Calculated properties

aqueous conversion of [Sr(C4H4O6)(H2O)6] (dodecahedral, singlet, ligand bound by 2 carboxyl O, protonated at alcohol O ×2) to [Sr(C4H4O6)(H2O)5] (dodecahedral, singlet, ligand bound by 2 alcohol OH and 1 carboxyl O, protonated at coordinated alcohol O ×2), balanced by liquid water; ligand, in any protonation state: L-tartrate by r²SCAN-D4/SMD//B3LYP-D4 with no outer waters (remark: not checked against measurements) -> standard Gibbs energy change at 25 °C -1.1 kJ/mol
aqueous conversion of [WOF2(OH)2]⁻ (distorted trigonal bipyramidal, doublet) to [WOF2(OH)2(H2O)]⁻ (octahedral, doublet), any H2O consumed or released counted as liquid water by ωB97M-V/SMD//B3LYP-D4 with no outer waters (remark: not checked against measurements) -> standard Gibbs energy change at 25 °C 1.7 kJ/mol
the aqueous conversion of [Ge(C4H3O5)(OH)3]²⁻ (trigonal bipyramidal, singlet, ligand bound by 1 alcohol O and 1 carboxyl O) to [Ge(C4H3O5)(OH)3(H2O)]²⁻ (octahedral, singlet, ligand bound by 1 alcohol O and 1 carboxyl O), balanced by liquid water; ligand, in any protonation state: L-malate by PBE0-D3(BJ)/SMD//B3LYP-D4 with no outer waters (remark: not checked against measurements) -> standard Gibbs energy change at 25 °C 26.4 kJ/mol
the aqueous conversion of [ReO3(C2HO4)(H2O)2] (distorted octahedral, singlet, ligand bound by 1 carboxyl O, protonated at carboxyl O) to [ReO2(C2O4)(OH)(H2O)] (octahedral, singlet, ligand bound by 2 carboxyl O), balanced by liquid water; ligand, in any protonation state: oxalate by ωB97M-V/SMD//B3LYP-D4 with no outer waters (remark: not checked against measurements) -> standard Gibbs energy change at 25 °C 3.0 kJ/mol
aqueous conversion of [Cu(C6H5O3)(H2O)4]⁺ (octahedral, doublet, ligand bound by 1 carbonyl O and 1 phenolic O) to [Cu(C6H5O3)(H2O)2]⁺ (square planar, doublet, ligand bound by 1 carbonyl O and 1 phenolic O), balanced by liquid water; ligand, in any protonation state: maltolate by r²SCAN-D4/SMD//B3LYP-D4 with no outer waters (remark: not checked against measurements) -> standard Gibbs energy change at 25 °C 2.0 kJ/mol
the aqueous conversion of [Fe(NH3)4(H2O)2]³⁺ (octahedral, sextet) to [Fe(NH3)4(H2O)2]³⁺ (octahedral, doublet) by ωB97M-V/SMD//B3LYP-D4 with 12 explicit outer waters and a learned potential's vibrations (remark: not checked against measurements; unsure by about 10 kJ/mol) -> standard Gibbs energy change at 25 °C 9.0 kJ/mol
aqueous conversion of [VO(H3SiO4)2(H2O)3]⁺ (distorted octahedral, singlet, ligand bound by 2 O, protonated at O ×6) to [VO(H3SiO4)2(H2O)2]⁺ (square pyramidal, singlet, ligand bound by 2 O, protonated at O ×6), balanced by liquid water; ligand, in any protonation state: silicate by LC-ωPBE-D3(BJ)/SMD//B3LYP-D4 with no outer waters (remark: not checked against measurements) -> standard Gibbs energy change at 25 °C 10.6 kJ/mol
aqueous conversion of [Hg(C3H2O4)2(H2O)]²⁻ (distorted seesaw, singlet, ligand bound by 3 carboxyl O) to [Hg(C3H2O4)2]²⁻ (tetrahedral, singlet, ligand bound by 4 carboxyl O), balanced by liquid water; ligand, in any protonation state: malonate by ωB97M-V/SMD//B3LYP-D4 with no outer waters (remark: not checked against measurements) -> standard Gibbs energy change at 25 °C 1.4 kJ/mol
aqueous conversion of [Fe(C10H12N2O8)]²⁻ (octahedral, quintet, ligand bound by 2 amine N and 4 carboxyl O) to [Fe(C10H12N2O8)(H2O)]²⁻ (octahedral, quintet, ligand bound by 2 amine N and 3 carboxyl O), balanced by liquid water; ligand, in any protonation state: ethylenediaminetetraacetate by ωB97M-V/SMD//B3LYP-D4 with 12 explicit outer waters and a learned potential's vibrations (remark: not checked against measurements; unsure by about 10 kJ/mol) -> standard Gibbs energy change at 25 °C 14.0 kJ/mol
the aqueous conversion of [Sc(C2H4NO2)2(H2O)3]⁺ (capped octahedral, singlet, ligand bound by 2 amine N and 2 carboxyl O) to [Sc(C2H4NO2)2(H2O)4]⁺ (dodecahedral, singlet, ligand bound by 2 amine N and 2 carboxyl O), balanced by liquid water; ligand, in any protonation state: glycinate by r²SCAN-D4/SMD//B3LYP-D4 with no outer waters (remark: not checked against measurements) -> standard Gibbs energy change at 25 °C 7.2 kJ/mol
aqueous conversion of [Hf(C5H7O2)2(OH)2(H2O)] (pentagonal bipyramidal, singlet, ligand bound by 4 carbonyl O) to [Hf(C5H7O2)2(OH)2] (octahedral, singlet, ligand bound by 4 carbonyl O), balanced by liquid water; ligand, in any protonation state: acetylacetonate by r²SCAN-D4/SMD//B3LYP-D4 with no outer waters (remark: not checked against measurements) -> standard Gibbs energy change at 25 °C -15.2 kJ/mol
the aqueous conversion of [Bi(NH2OH)(OH)(H2O)6]²⁺ (distorted dodecahedral, singlet, ligand bound by 1 amine N, protonated at O on N) to [Bi(NH2OH)(OH)(H2O)4]²⁺ (octahedral, singlet, ligand bound by 1 O on N, protonated at amine N), balanced by liquid water; ligand, in any protonation state: hydroxylamine by r²SCAN-D4/SMD//B3LYP-D4 with no outer waters (remark: not checked against measurements) -> standard Gibbs energy change at 25 °C -16.5 kJ/mol
the aqueous conversion of [Ce(C2H4NO2)3(H2O)3] (tricapped trigonal prismatic, doublet, ligand bound by 3 amine N and 3 carboxyl O) to [Ce(C2H4NO2)3(H2O)] (capped trigonal prismatic, doublet, ligand bound by 3 amine N and 3 carboxyl O), balanced by liquid water; ligand, in any protonation state: glycinate by ωB97M-V/SMD//B3LYP-D4 with no outer waters (remark: not checked against measurements) -> standard Gibbs energy change at 25 °C 9.1 kJ/mol
aqueous conversion of [Hg(NH2OH)2(H2O)3]²⁺ (distorted square pyramidal, singlet, ligand bound by 2 amine N, protonated at O on N ×2) to [Hg(NH2OH)2(H2O)]²⁺ (T-shaped, singlet, ligand bound by 2 amine N, protonated at O on N ×2), balanced by liquid water; ligand, in any protonation state: hydroxylamine by r²SCAN-D4/SMD//B3LYP-D4 with no outer waters (remark: not checked against measurements) -> standard Gibbs energy change at 25 °C 21.4 kJ/mol
aqueous conversion of [Mn(SO4)(OH)(H2O)4]⁻ (distorted octahedral, sextet, ligand bound by 1 sulfuryl O) to [Mn(SO4)(OH)(H2O)3]⁻ (trigonal bipyramidal, sextet, ligand bound by 1 sulfuryl O), balanced by liquid water; ligand, in any protonation state: sulfate by PBE0-D3(BJ)/SMD//B3LYP-D4 with no outer waters (remark: not checked against measurements) -> standard Gibbs energy change at 25 °C -9.0 kJ/mol
the aqueous conversion of [MoO(H3SiO4)(OH)2(H2O)2] (distorted octahedral, doublet, ligand bound by 1 O, protonated at O ×3) to [MoO(H3SiO4)(OH)2(H2O)] (trigonal bipyramidal, doublet, ligand bound by 1 O, protonated at O ×3), balanced by liquid water; ligand, in any protonation state: silicate by ωB97M-V/SMD//B3LYP-D4 with no outer waters (remark: not checked against measurements) -> standard Gibbs energy change at 25 °C -6.1 kJ/mol